bare TiN(100), surface Ti atom (bonded to 5 N and H, and to B of the adsorbate; 0.1 Å below the adsorbate-free surface's top heavy atom) beside the adsorbed product of the step BH3 → BH2* + H*, coverage 0.86 per nm² | r2SCAN+rVV10 (remark: the product may have lower forms) | shortest bond length Ti-N: 2.03 Å | longest bond length Ti-N: 2.21 Å | bond length Ti-H: 2.12 Å | bond length Ti-B (to the adsorbate): 2.50 Å